Calculated properties

Q: What does r2SCAN+rVV10 give for AgTaO(SeO3)2 (space group Cmcm)?
A: The magnetic moment is 0.00 μB per atom.

Task: estimate the HSE06+D3 result for Li2PdCl6 (space group Pnnm).
Answer: calculated band gap 2.72 eV

Q: What does RPBE give for the (0001) surface plane of TiV2Ru5Ge2 (space group R-3m)?
A: The adsorption energy of whole N2 in RPBE is -0.60 eV.

Task: estimate the VASP (PBEsol) result for ZnO, doped with 10^16 cm⁻³ Li, grown at 1300 °C with anion share 1 and 10^0 bar of hydrogen, annealed at 800 °C (remark: hydrogen from H2 or its compound with the anion, whichever gives it the lower chemical potential; an upper limit).
Answer: log10 of the compensating charge per cm³ 12

Task: estimate the r2SCAN meta-GGA result for K4NaAlO4 (space group I222).
Answer: volume 17.2 Å³ per atom

Q: What does our DFT code (r2SCAN) give for WSe2:Nb (N_Nb = 10^20.3 cm⁻³, T_growth = 1100 °C, anion share = 0.65) (remark: an upper limit)?
A: The log10 of the compensating charge per cm³ is 12.

Task: estimate the r2SCAN+U result for Ba5Ni3Ti2O15 (space group P-3m1).
Answer: volume 12.6 Å³ per atom

Task: estimate the r2SCAN+rVV10 result for Ge2TeSeS2 (space group P1).
Answer: volume 27.4 Å³ per atom

Q: What does evGW0 give for SrTiO3 (space group R-3c)?
A: The calculated band gap is 4.08 eV.
In the lab, SrTiO3 (cubic perovskite) shows a band gap of 3.3 eV (stated as direct at zone centre).

Q: What does r2SCAN meta-GGA give for WIr2 (space group Immm)?
A: The calculated band gap is 0.00 eV.

Task: estimate the r2SCAN meta-GGA result for Pd2Pt2Te (space group Cmcm).
Answer: density 12.95 g/cm³, cohesive energy 4.52 eV/atom and states at Fermi level 0.917 per eV per atom

Task: estimate the r2SCAN meta-GGA result for A-type Y2O3 (space group P-3m1).
Answer: density 5.54 g/cm³, energy above competing phases 55 meV/atom and cohesive energy 7.17 eV/atom
In experiments on Y2O3 (Ia-3), the cohesive energy is 7.257 eV per atom (heats of formation). In experiments on Y2O3 (cubic, Ia-3), the density is 5.03 g/cm³ (theoretical density).